formula, space group, case, method, remark, result
MoAl, Fd-3m, "(001) surface, 4.6 Å film", EAM (force field), -, surface formation energy 1.6 J/m^2
monoclinic Ge4Si9C, Cm, "neutral Si vacancy (site 9 of 9), 28 atoms/cell", GGA-PBEsol, -, "avg. 1NN radial relaxation around the defect (+ outward, − inward) -0.250 angstrom; maximum host-atom displacement 0.532 angstrom"
trigonal TiPt3Si6, P3m1, "neutral Si vacancy (site 5 of 6), 30 atoms per supercell, pure elements as reference", HSE, doubtful: it includes the strain energy of another functional's geometry, defect formation enthalpy ΔH_f 1.2 eV
monoclinic Mg3Cd3S2Se4, Cm, "Sb replacing Se (site 2 of 4), 1/12 substitution", GGA-PBEsol, -, net μ_spin per cell 1 μB; highest spin magnetic moment among all atomic sites 0.284 μB
AuGaTe2, P1, "Cd substituting for Ga (next to 1 Au and 4 Te), 1 in 8", r²SCAN+D3(BJ), -, cell length a 4.354 angstrom; cell length b 7.508 angstrom; length of lattice vector c 8.152 angstrom; mean distance between the dopant and its 5 nearest neighbours 2.927 angstrom; atomic volume change ΔΩ/Ω_0 -0.148 %
monoclinic MgZrGe2O7, C2, "neutral H interstitial defect, 33 atoms/cell", DFT-LDA, doubtful, theoretical largest gap near E_F 1.169 eV
CuTa2O6, Immm, "Ag substituting for Cu (site 2 of 2), 1 in 4", r²SCAN, doubtful, net μ_spin per cell 2 μB
monoclinic Sc8As4S3, C2/m, "Ti replacing Sc (next to 2 As and 3 S), 1/16 substitution", r²SCAN+rVV10, -, mean density of states in a window of roughly ±0.4 eV centred on E_F 0.423 states/eV per atom
(100) tetragonal LaAgO surface, P4/nmm, film thickness 8.0 Å, DFT-LDA, -, VBM depth below vacuum 3.0 eV
monoclinic Ba2AlTe4, P21/m, "neutral Te vacancy (site 3 of 3), 28 atoms per supercell, pure elements as reference", DFT-LDA, doubtful: it includes the strain energy of another functional's geometry, defect formation enthalpy ΔH_f 1.2 eV
cubic Gd2O3, Ia-3, "Lu replacing Gd (site 1 of 2), 1/16 substitution", GGA-PBEsol, -, net μ_spin per cell 105 μB; highest spin magnetic moment among all atomic sites 6.852 μB
orthorhombic Al5AsSe4, Immm, -, DFT-LDA, -, formation energy from the elements -0.5 eV atom⁻¹
VCu2, P6/mmm, "(10-10) surface, 7.2 Å film", HSE, -, mean density of states in a window of roughly ±0.2 eV centred on E_F 0.496 states/eV per atom
TaMo2C, P63/mmc, -, HSE03, -, theoretical band gap 0.0 eV
Pd2Si, P31m, "W substituting for Si (site 2 of 2), 1 in 9", GGA-PBEsol, -, substitution energy E_sub 3.3 eV
(11-20) rhombohedral Sc6ReO12 surface, R-3, film thickness 9.2 Å, HISS, -, magnetic moment 0.1 μB per atom
(010) rhombohedral CsPbAs surface, R3m, film thickness 15.3 Å, r²SCAN+rVV10, -, theoretical band gap 0.6 eV
rhombohedral CaPS3, R-3, "2D form, 3 layers thick", r²SCAN+D3(BJ), -, energy of cleavage 0.3 J/m^2
tetragonal PdAuAl4, P4/mmm, -, DFT-LDA, -, mean density of states in a window of roughly ±0.2 eV centred on E_F 0.350 states/eV per atom
tetragonal HfCo4Ga3, P4/mmm, "W replacing Hf, 1/4 substitution", r²SCAN, -, mean density of states in a window of roughly ±0.4 eV centred on E_F 0.457 states/eV per atom; DOS spin polarization near E_F 27.01 %; net μ_spin per cell 9.447 μB; highest spin magnetic moment among all atomic sites 0.748 μB
monoclinic BeCdHgTe3, Cm, "neutral Be vacancy, 36 atoms/cell", r²SCAN, -, "avg. 1NN radial relaxation around the defect (+ outward, − inward) -0.029 angstrom; maximum host-atom displacement 0.204 angstrom"
rhombohedral PbHfO3, R3m, "neutral Pb vacancy, 35 atoms/cell", r²SCAN, -, "avg. 1NN radial relaxation around the defect (+ outward, − inward) 0.259 angstrom; maximum host-atom displacement 0.347 angstrom"
trigonal W3IrPtAl3, P3, -, GGA-PBEsol, -, mean density of states in a window of roughly ±0.4 eV centred on E_F 0.710 states/eV per atom
tetragonal TaMn4Al3, P4/mmm, -, r²SCAN, -, cell length a 3.140 angstrom; length of lattice vector c 11.71 angstrom; D_calc 6.926 g/cm3; average nearest-neighbour interatomic distance 2.653 angstrom; smallest interatomic separation 2.651 angstrom